Crystal & System & Method & Remark & Result \\
\hline
thermal ALD of CuAl2 on Al/Cu-terminated θ-CuAl2(101) from Cu(acac)2, then Al(CH3)3, then H2 & doses: 10 Pa for 2 s then 100 Pa for 10 s then 100 Pa for 10 s, with 5 s purges, acac: acetylacetonate & a mean-field microkinetic model on rev-vdW-DF2 (worse than guessing on published processes) & this model missed its lab check; growth from the precursor alone may be false; the precursor already loosens a ligand as it lands; the model has no sink for the precursor's carbon, so any that stays limits growth; saturation is unsure, as dense layers rebuild the surface; no growth of CuAl2, with solid Al2O3 favoured; that may be false, as this functional puts deposition too far uphill & net Al deposition per ALD cycle at 100 °C -0.0098 atoms/nm²; net Cu deposition per ALD cycle at 100 °C 0.00 atoms/nm² \\
thermal ALD of Ni2Al3 on Al-terminated Ni2Al3(10-11) from Ni(acac)2, then Al(CH3CH(CH2)CH3)3 & doses: 10 Pa for 2 s then 100 Pa for 10 s, with 5 s purges, acac: acetylacetonate & a mean-field microkinetic model on RPBE//rev-vdW-DF2 (worse than guessing on published processes) & this model missed its lab check; the precursor already loosens a ligand as it lands; the model has no sink for the precursor's carbon, so any that stays limits growth; no growth of Ni2Al3, with solid Al2O3 favoured; that may be false, as this functional puts deposition too far uphill & net Al deposition per ALD cycle at 100 °C 0.00 atoms/nm²; net Ni deposition per ALD cycle at 100 °C 0.00 atoms/nm² \\
thermal ALD of RuAl on Al/Ru-terminated RuAl(110) from Ru(C6H6)(chd), then Al(CH3CH(CH2)CH3)3 & doses: 10 Pa for 2 s then 100 Pa for 10 s, with 5 s purges, chd: 1,3-cyclohexadiene & a mean-field microkinetic model on rev-vdW-DF2 (worse than guessing on published processes) & this model missed its lab check; the model has no sink for the precursor's carbon, so any that stays limits growth; the cycles deposit an excess of the co-reactant's metal, with solid C favoured; not yet steady & net Al deposition per ALD cycle at 100 °C 6.6 atoms/nm²; net Ru deposition per ALD cycle at 100 °C 0.00 atoms/nm² \\
NiAl grown by thermal ALD on Al-terminated NiAl(100) with the pulse sequence NiCp(NO) → AlH(CH3)2 & doses: 10 Pa for 2 s then 100 Pa for 10 s, with 5 s purges & a mean-field microkinetic model on r2SCAN+rVV10//rev-vdW-DF2 (worse than guessing on published processes) & this model missed its lab check; growth from the precursor alone may be false; the precursor already loosens a ligand as it lands; the model has no sink for the precursor's carbon, so any that stays limits growth; saturation is unsure, as dense layers rebuild the surface; the cycles deposit an excess of the co-reactant's metal, with solid C favoured; the co-reactant alone keeps depositing its own metal & net Al deposition per ALD cycle at 200 °C 1.0 atoms/nm²; net Ni deposition per ALD cycle at 200 °C 0.00 atoms/nm² \\
thermal ALD of ZrAl3 on Al-terminated D023-ZrAl3(110) from ZrCpCl3, then Al(C2H5)3 & doses: 10 Pa for 2 s then 100 Pa for 10 s, with 5 s purges & a mean-field microkinetic model on RPBE//rev-vdW-DF2 (worse than guessing on published processes) & this model missed its lab check; the model has no sink for the precursor's carbon, so any that stays limits growth; no growth of ZrAl3, with solid C favoured; that may be false, as this functional puts deposition too far uphill & net Al deposition per ALD cycle at 200 °C 0.00 atoms/nm²; net Zr deposition per ALD cycle at 200 °C 0.00 atoms/nm² \\